DFT results

Q: What does HSE06 ΔSCF on r2SCAN+rVV10 geometries give for a surface Zr atom (bonded to 6 O, and to 2 O of the adsorbate; 1.1 Å below the adsorbate-free surface's top heavy atom) beside reacted acetylacetone (enol) (split into C5H7O2 (on Zr) and H (on O)) on hydroxylated monoclinic ZrO2(-111), with 4.5 bridging OH per nm² (coverage 0.75 per nm²) (remark: its lab check passed, but had no case like this; other products may be lower; less sure for a transition metal in a compound)?
A: The Zr 3d5/2 chemical shift referenced to the substrate's own Zr 3d5/2 line is 0.50 eV.

Q: What does PBEsol ΔSCF on r2SCAN+rVV10 geometries give for a Zr atom (in C4H13N2Zr; bonded to H and 2 N, and to 2 O of the surface) of the adsorbed product of the step O-Zr(NMe2)3* → O-ZrH(NMe2)2* + MeN=CH2 (earlier: Zr(NMe2)4 binds at O-H and loses NMe2 as HNMe2) on α-cristobalite SiO2(101) surface with 4.9 single silanol groups per nm² (surface coverage 0.61 nm⁻²) (remark: not checked against measurements; the product may have lower forms; less sure for a transition metal in a compound)?
A: The core-level Zr 3d5/2 binding-energy shift (relative to Zr bonded to 4 N in gaseous Zr(NMe2)4) is 0.91 eV.